Calculated properties

formula & case & functional & remark & result \\
\hline
the reaction Ru(acac)2(CO)2* → Ru(acac)2(CO)* + CO* on Ru(0001) precovered with 15.7 Zn per nm² & 1.59 nm² cell, acac: acetylacetonate & harmonic transition-state theory on rev-vdW-DF2 & this method missed its lab check on clean surfaces' barriers; may be too fast, as any rise to the separated fragments isn't counted & log10 of the forward rate constant in s⁻¹ (200 °C) -5.8; log10 of the forward rate constant in s⁻¹ (300 °C) -2.6; log10 of the forward rate constant in s⁻¹ (400 °C) -0.4; log10 of the reaction probability per collision from the gas (300 °C) -17.2 \\
the reaction AlCl2* → AlCl* + Cl* on Rh(100) & - & harmonic transition-state theory on r²SCAN+rVV10//rev-vdW-DF2 & the same calculation in rev-vdW-DF2 missed its lab check on barriers & log10 of the forward rate constant in s⁻¹ (200 °C) 12.2; log10 of the forward rate constant in s⁻¹ (300 °C) 12.2; log10 of the forward rate constant in s⁻¹ (400 °C) 12.1; log10 of the backward rate constant in s⁻¹ (300 °C, per site at unit coverages) 5.8 \\
O$_{2}$* → 2 O* on O-precovered Ir(211) (9.1 O/nm²) & 1.09 nm² cell & harmonic transition-state theory on rev-vdW-DF2 & this method missed its lab check on clean surfaces' barriers; the layer rearranges into a higher form than its reference, and a lower one may exist; the layer has a lower arrangement that the search missed; the search may have missed a lower arrangement of the layer & log10 of the forward rate constant in s⁻¹ (200 °C) 10.8; log10 of the forward rate constant in s⁻¹ (300 °C) 11.2; log10 of the forward rate constant in s⁻¹ (400 °C) 11.5; log10 of the backward rate constant in s⁻¹ (300 °C, per site at unit coverages) -0.1 \\
the reaction MoCp2Cl2* → Mo(cyclo[CCHCHCHCH])CpCl2* + H* on Mo(110) precovered with 11.4 H per nm² & 1.75 nm² cell & harmonic transition-state theory on rev-vdW-DF2 & this method missed its lab check on clean surfaces' barriers; an adsorbed state may be short-lived; may be too fast, as any rise to the separated fragments isn't counted & log10 of the forward rate constant in s⁻¹ (200 °C) 4.1; log10 of the forward rate constant in s⁻¹ (300 °C) 5.7; log10 of the forward rate constant in s⁻¹ (400 °C) 6.8 \\
reaction Ru(EtCp)* + H* → Ru* + EtCpH* on Al/Ru-terminated RuAl(110) & EtCpH: 1-ethylcyclopentadiene & harmonic transition-state theory on optB88-vdW//rev-vdW-DF2 & the same calculation in rev-vdW-DF2 missed its lab check on barriers; DFT didn't follow the whole path & log10 of the forward rate constant in s⁻¹ (200 °C, per site at unit coverages) -11.1; log10 of the forward rate constant in s⁻¹ (300 °C, per site at unit coverages) -7.0; log10 of the forward rate constant in s⁻¹ (400 °C, per site at unit coverages) -4.2; log10 of the backward rate constant in s⁻¹ (300 °C, per site at unit coverages) 6.3 \\